DFT results

When hydrogen sulfide (space group I41/acd, no. 142) is calculated with r2SCAN+rVV10, the H 1s electron count per atom (filled states) is 0.6, the centroid of the occupied H 1s PDOS (E_VBM = 0) is -5.03 eV, the S 3p electron count per atom (filled states) is 4.5 and the centroid of the occupied S 3p PDOS (E_VBM = 0) is -2.56 eV.
We ran r²SCAN on the calcium gallium silicide CaGaSi (space group P63/mmc, no. 194) and found that its λ_dip (reflectance) is 740 nm and its reflectivity at the dip is 31 %.
When intermetallic ZrCoZn11 (space group C2/m, no. 12) is calculated with r²SCAN, the Co–Zn nearest-neighbor distance is 2.47 angstrom, the nearest-neighbour Zn–Zn distance is 2.49 angstrom and the Zr–Zn nearest-neighbor distance is 3.00 angstrom.
When the dysprosium copper silicide Dy3Cu4Si4 (space group Immm, no. 71) is calculated with r²SCAN, the mean net atomic charge of Dy from Bader analysis is 1.54 e, the mean net atomic charge of Cu from Bader analysis is -0.31 e and the mean net atomic charge of Si from Bader analysis is -0.85 e.